Simulation summary

At the r²SCAN level, Y4CoSn8 (Pmm2, orthorhombic) shows a ΔHf of -0.56 eV/atom.
According to r²SCAN, Y2ScZnN (P4/mmm) has a ΔHf of -0.97 eV/atom.
At the r²SCAN level, Mn4Fe3Al (Immm, orthorhombic) shows a ΔHf of -0.06 eV/atom.
At the r²SCAN level, Ca6MgAu2 (Immm) shows a ΔHf of -0.45 eV/atom.
According to r2SCAN+rVV10, Li3Pa3Se8 (R-3m, rhombohedral) has a ΔHf of -1.50 eV/atom.
At the r2SCAN+rVV10 level, C12H6O2Br4 (C2, monoclinic) shows a ΔHf of -0.10 eV/atom.
At the r²SCAN level, Eu3TiO6 (Cmc21) shows a ΔHf of -3.35 eV/atom.
At the r²SCAN level, CuAg6 (C2/m, monoclinic) shows a ΔHf of 0.05 eV/atom.
According to r²SCAN, GdCoGa2 (Cmmm, orthorhombic) has a ΔHf of -0.51 eV/atom.
According to r²SCAN, MgGe(PO4)2 (C2/m) has a ΔHf of -2.38 eV/atom.
At the r²SCAN level, Pt2B (Fm-3m, cubic) shows a ΔHf of -0.23 eV/atom.
According to r²SCAN, Mg6NiBi2 (P-62m) has a ΔHf of -0.19 eV/atom.